Calculated properties

According to DFT (LDA), Co substituting for S in GaS (space group R-3m) (1 in 14) has a net spin magnetic moment per cell of 1 Bohr magnetons and a largest local spin magnetic moment μ_spin of 1.093 Bohr magnetons. According to r2SCAN-L, Pd6Au4MgAl (space group Amm2) (remark: doubtful: it includes the strain energy of another functional's geometry) has an E_form of -0.4 eV per atom. At the hybrid DFT (HSE06) level, the stannite-type CdCu2SiTe4(100) surface (12.2 Å thin film) shows an electron affinity χ of 4.7 eV. At the HISS level, the tetragonal MnSi2(001) surface (space group I4/mmm, #139) (11.0 Å thin film) (remark: doubtful) shows a vacuum work function of 4.6 eV. According to r2SCAN+D3(BJ), a neutral zirconium vacancy defect (site 2 of 2) in trigonal PtZr2HfTe8 (space group P3m1, #156) (36-atom supercell, referenced to the pure elements) (remark: doubtful: the cell's symmetry or starting geometry may have kept it from a lower structure) has a formation energy E_f of 5.6 eV. At the optB88-vdW level, the orthorhombic MnCuBaSe3(110) surface (space group Cmcm, #63) (11.4 Å thin film) shows a magnetization M of 0.7 μB per atom. At the hybrid DFT (HSE06) level, a neutral tantalum vacancy defect (site 1 of 3) in rhombohedral CrTa7 (space group R-3m, #166) (supercell of 32 atoms, under chromium-rich conditions) (remark: doubtful: it includes the strain energy of another functional's geometry) shows a formation energy E_f of 3.7 eV. According to DFT-PBEsol, the tetragonal Rh2Mg2Sr(100) surface (space group P4/mbm, #127) (3.9 Å thin film) has an electronic density of states near the Fermi level (within about 0.2 eV) of 0.374 states/eV per atom. According to hybrid DFT (HSE06), trigonal Al2GaInN4 (space group P3m1, #156) has a theoretical maximum gap around the Fermi energy of 2.160 eV and a theoretical HOMO-LUMO gap of 2.160 eV. According to DFT-PBEsol, a neutral Au vacancy in Au2Sn3 (space group P63/mmc) (40-atom cell) has an electronic density of states near the Fermi level (within about 0.4 eV) of 0.409 states/eV per atom. According to rVV10, a phosphorus dopant on a tellurium site (site 3 of 3) in triclinic Pt3SnS5Te3 (space group P1, #1) (substitution level 1/6) has a substitution energy E_sub of 0.5 eV. According to DFT (r2SCAN), a titanium dopant on a zirconium site in hexagonal Ni3ZrGe2 (space group P63/mmc, #194) (substitution level 1/6) has a cell length a of 3.955 angstrom, a lattice parameter c of 12.07 angstrom, an average bond length at the dopant site (14 nearest neighbors) of 2.892 angstrom and a ΔV_atom/V_atom of -0.978 %. At the TASK level, an indium dopant on a manganese site in a sheet of HMnCl3 (substitution level 1/6) (remark: not the ground state) shows a net spin magnetic moment per cell of 26 Bohr magnetons and a largest local spin magnetic moment μ_spin of 4.636 Bohr magnetons. According to DFT-PBEsol, a germanium dopant on a gold site in L10 CuAu (substitution level 1/16) has a substitution energy E_sub of 0.2 eV. According to HISS, the rhombohedral Sn2ZnNi4Y(11-20) surface (space group R-3m, #166) (6.3 Å thin film) has a vacuum work function of 4.4 eV. According to HISS, the monoclinic Al2Cu4Sr3(110) surface (space group C2/m, #12) (16.0 Å thin film) has a theoretical electronic band gap of 0.0 eV. According to DFT (LDA), the tetragonal Zn3Mg2Te5(100) surface (space group I-4m2, #119) (8.8 Å thin film) has a theoretical electronic band gap of 2.0 eV. According to DFT (LDA), tetragonal Sc5SiS4 (space group I4/m, #87) has an electronic density of states near the Fermi level (within about 0.4 eV) of 0.393 states/eV per atom. According to hybrid DFT (HSE06), a nickel dopant on a ruthenium site (site 3 of 7) in trigonal Ir5Ru7 (space group P3m1, #156) (14.3% Ni-doped) has an electronic density of states near the Fermi level (within about 0.4 eV) of 0.701 states/eV per atom. At the MACE-MPA-0 (machine-learned potential) level, monoclinic Pd4Ni2Co6Fe3 (space group Cm, #8) (remark: doubtful) shows an excess enthalpy over a mechanical mixture of R3m FeCo2Ni2 and R3m FeCo2Pd2 of 11.88 meV atom⁻¹. At the MS-B86bl level, the hexagonal Al3Au2RhHf3(10-10) surface (space group P-62m, #189) (5.8 Å thin film) shows a vacuum work function of 3.4 eV. According to DFT-PBEsol, rhombohedral GaAl2ScO6 (space group R3, #146) has a ρ_calc of 4.583 g/cm³, a mean NN distance of 1.912 angstrom, a cell length a of 4.987 angstrom, a lattice parameter c of 13.35 angstrom and an average nearest-neighbor distance around Al (CN = 6) of 1.938 angstrom. According to hybrid DFT (HSE06), a tin dopant on a phosphorus site (site 1 of 3) in triclinic In7P6As (space group P1, #1) (substitution level 1/18) (remark: doubtful: the k-mesh, or the interpolation on it, may be too coarse) has a theoretical maximum gap around the Fermi energy of 0.843 eV. According to DFT-PBEsol, a neutral lead vacancy defect (next to 2 S and 2 Se) in monoclinic Cd3PbS3Se (space group Cm, #8) (32-site supercell) has a mean radial displacement of the defect's first coordination shell (positive outward) of -0.348 angstrom and a greatest distance moved by any host atom of 0.670 angstrom. According to hybrid DFT (HSE06), a zinc dopant on a silicon site in tetragonal LaMg2Si2 (space group P4/mmm, #123) (substitution level 1/16) has a substitution energy E_sub of 0.6 eV. At the DFT-PBEsol level, tetragonal U2O2Te (space group I4/mmm, #139) shows a largest local spin magnetic moment μ_spin of 2.037 Bohr magnetons. According to DFT (r2SCAN), Sn substituting for P in chalcopyrite CdGeP2 (space group I-42d) (1 in 16) has a substitution energy E_sub of 1.6 eV. According to HSEsol, the (100) surface of SrGaN (space group P4/nmm) (9.4 Å film) has a theoretical electronic band gap of 0.0 eV. According to DFT-PBEsol, a magnesium dopant on a niobium site in A15 Nb3Si (space group Pm-3n, #223) (substitution level 1/24) has an electronic density of states near the Fermi level (within about 0.4 eV) of 0.902 states/eV per atom. At the DFT (r2SCAN) level, orthorhombic HgCd2Te3 (space group Cmc21, #36) shows an average nearest-neighbor distance around Cd (CN = 4) of 2.841 angstrom. At the DFT (LDA) level, tetragonal Ir2V5Zr (space group P-4m2, #115) (remark: doubtful: it includes the strain energy of another functional's geometry) shows an E_form of -0.4 eV per atom. According to DFT-PBEsol, cubic Ti3Sb (space group Pm-3m, #221) has a theoretical electronic band gap of 0.0 eV. In experiments on Ti3Sb (A15, Pm-3n), the band gap is 0 eV (a metal, no gap).